At the r²SCAN level, NaSmAu$_{5}$Al$_{6}$ in I4mm, #107 (remark: 4f levels left out) shows a theoretical bandgap energy of 0.00 eV.

According to DD-r²SCANH with spin-orbit coupling, Na$_{8}$CdIn$_{6}$TiS$_{16}$ in P2/m, #10 has a theoretical bandgap energy of 1.96 eV.

At the r²SCAN level, Fe$_{4}$Co$_{3}$Ni in P4/mmm, #123 shows a theoretical bandgap energy of 0.00 eV.

According to r²SCAN+rVV10, Ti3AlP4 in P-3m1 has a theoretical bandgap energy of 0.00 eV.

According to HSE06+D3, Cd$_{2}$SbAs in Pca2$_{1}$, #29 has a theoretical bandgap energy of 0.45 eV.

According to r²SCAN+rVV10, Ru2Ag3As5 in P21/c has a theoretical bandgap energy of 0.00 eV.

At the r²SCAN level, FeInSn$_{2}$ in P$\bar{3}$m1, #164 (no spin) shows a theoretical bandgap energy of 0.00 eV.

At the r²SCAN level, LiThHfN3 in Pnma (no spin) shows a theoretical bandgap energy of 0.71 eV.